Simulation summary

| formula | space group | theory | result |
|---|---|---|---|
| La3Si6N11 | P4bm | GW (G₀W₀@r2SCAN) | calculated minimum direct band gap 4.65 eV; calculated Eg (with SOC) 4.66 eV; calculated smallest same-k valence-to-conduction gap with SOC 4.66 eV |
| monoclinic Cr2CeTlO8 | C2/m | HSE | calculated minimum direct band gap 1.96 eV |
| tetragonal Hg2CuBS4 | I-4 | GW (G₀W₀@r2SCAN) | calculated minimum direct band gap 1.10 eV; calculated Eg (with SOC) 1.09 eV; calculated smallest same-k valence-to-conduction gap with SOC 1.09 eV |
| calcium-ferrite-type Co2CaO4 | - | GW (G₀W₀@r2SCAN) | calculated minimum direct band gap 2.11 eV |